Computed values

With HISS, we obtain for a near-interface Ga dangling bond with three N back-bonds at Si<sub>3</sub>N<sub>4</sub> on both polar faces of GaN (0.6 Å into the GaN from interface 1, the Ga face, (0001), of GaN against Si3N4, total charge 0, reaction: Ga• + HF → Ga-F + H) (remark: one path at one site in one model; the released atom ends up bonded, not free; an end point may not be fully relaxed; the start is hardly a minimum; not checked against measurements) an initial-state energy, E<sub>IS</sub>, with the lone neutral dangling bond and HF in the gas phase as the energy zero of 0.79 eV.